Simulation summary

Calculations on the 193Ir Mössbauer spectrum of SrIrO3 in Cmcm with r2SCAN yield an isomer shift against Ir metal (Ir) of -0.84 mm/s.

With r2SCAN, we obtain for the 193Ir Mössbauer spectrum of Ir2CuSn in Fm-3m an isomer shift against Ir metal (Ir) of -1.54 mm/s and a quadrupole splitting (Ir) of 0.00 mm/s.

Calculations on the 193Ir Mössbauer spectrum of Sc2Fe3Ir in P6_3/mmc with r2SCAN yield an isomer shift against Ir metal (Ir) of 1.74 mm/s.

Calculations on the 193Ir Mössbauer spectrum of Ti3MoIr in Cmcm with r2SCAN yield an isomer shift against Ir metal (Ir) of 1.72 mm/s.

With r2SCAN, we obtain for the 193Ir Mössbauer spectrum of Sr3Ir2Ge2 in Pbcm an isomer shift against Ir metal (Ir) of 0.55 mm/s.

Calculations on the 193Ir Mössbauer spectrum of Ba2NiIrSi2 in P-4m2 with r²SCAN+rVV10 yield an isomer shift against Ir metal (Ir) of 0.67 mm/s.

Calculations on the 193Ir Mössbauer spectrum of HfTiCo2Ir2Zn2 in P-4m2 with r2SCAN yield an isomer shift against Ir metal (Ir) of 0.91 mm/s.

With r2SCAN, we obtain for the 193Ir Mössbauer spectrum of CaIrIn4 in Pmma an isomer shift against Ir metal (Ir) of -0.41 mm/s.

Calculations on the 193Ir Mössbauer spectrum of ZrIrIn in Pnma with r2SCAN yield an isomer shift against Ir metal (Ir) of 1.38 mm/s.

Calculations on the 193Ir Mössbauer spectrum of CoPtIrO6 in P-31c with r2SCAN yield an isomer shift against Ir metal (Ir) of 0.41 mm/s.

With r2SCAN, we obtain for the 193Ir Mössbauer spectrum of AgIr(SO4)2 in C2/m an isomer shift against Ir metal (Ir) of -2.85 mm/s.

With r²SCAN+rVV10, we obtain for the 193Ir Mössbauer spectrum of GaIrSe3 in P21/m an isomer shift against Ir metal (Ir) of -0.93 mm/s.

Calculations on the 193Ir Mössbauer spectrum of NiRh2Ir in I4/mmm with r2SCAN yield an isomer shift against Ir metal (Ir) of 0.72 mm/s.

With r2SCAN, we obtain for the 193Ir Mössbauer spectrum of ZrTaMn2Ir2Al2 in P-4m2 an isomer shift against Ir metal (Ir) of 0.95 mm/s.

Calculations on the 193Ir Mössbauer spectrum of NiIrZnSn in F-43m with r2SCAN yield an isomer shift against Ir metal (Ir) of -0.45 mm/s and a quadrupole splitting (Ir) of 0.00 mm/s.

Calculations on the 193Ir Mössbauer spectrum of SmIr2B2 in Fddd with r2SCAN yield an isomer shift against Ir metal (Ir) of 0.99 mm/s.

Calculations on the 193Ir Mössbauer spectrum of Sr2NiIrZn6 in R-3m with r2SCAN yield an isomer shift against Ir metal (Ir) of 0.48 mm/s.

Calculations on the 193Ir Mössbauer spectrum of Ba2Ir2In in C2/c with r2SCAN yield an isomer shift against Ir metal (Ir) of 1.51 mm/s.

Calculations on the 193Ir Mössbauer spectrum of IrV2Te6 in C2/m with r2SCAN yield an isomer shift against Ir metal (Ir) of -0.84 mm/s.

With r2SCAN, we obtain for the 193Ir Mössbauer spectrum of SrCoIrO6 in P312 an isomer shift against Ir metal (Ir) of 1.25 mm/s.

Calculations on the 193Ir Mössbauer spectrum of CsOsIrP2 in I-4m2 with r2SCAN yield an isomer shift against Ir metal (Ir) of -0.28 mm/s.

With r2SCAN, we obtain for the 193Ir Mössbauer spectrum of La2IrAu3Ga4 in P-4m2 an isomer shift against Ir metal (Ir) of -0.01 mm/s.

With r2SCAN, we obtain for the 193Ir Mössbauer spectrum of LiPdIrF6 in P-31c an isomer shift against Ir metal (Ir) of -2.93 mm/s.

Calculations on the 193Ir Mössbauer spectrum of Sr2RuIrIn4 in Amm2 with r2SCAN yield an isomer shift against Ir metal (Ir) of 0.31 mm/s.

Calculations on the 193Ir Mössbauer spectrum of FeRu4Ir4 in I4/mmm with r2SCAN yield an isomer shift against Ir metal (Ir) of 0.72 mm/s.

Calculations on the 193Ir Mössbauer spectrum of Zr3Ir2Pd in Cmmm with r2SCAN yield an isomer shift against Ir metal (Ir) of 1.61 mm/s.

Calculations on the 193Ir Mössbauer spectrum of CaIrO3 in P6322 with r2SCAN yield an isomer shift against Ir metal (Ir) of -0.95 mm/s.

Calculations on the 193Ir Mössbauer spectrum of ScTi3Ir4 in P4/mmm with r2SCAN yield an isomer shift against Ir metal (Ir) of 1.28 mm/s.

With r2SCAN, we obtain for the 193Ir Mössbauer spectrum of Zr2IrGe2 in P4/mbm an isomer shift against Ir metal (Ir) of -0.53 mm/s.

With r2SCAN, we obtain for the 193Ir Mössbauer spectrum of Fe4Rh3Ir in Pmmm an isomer shift against Ir metal (Ir) of 0.09 mm/s.

Calculations on the 193Ir Mössbauer spectrum of TbIrSi3 in I4mm with r2SCAN yield an isomer shift against Ir metal (Ir) of 0.80 mm/s.

With r2SCAN, we obtain for the 193Ir Mössbauer spectrum of Y2BiIrO8 in Cmmm an isomer shift against Ir metal (Ir) of 0.25 mm/s.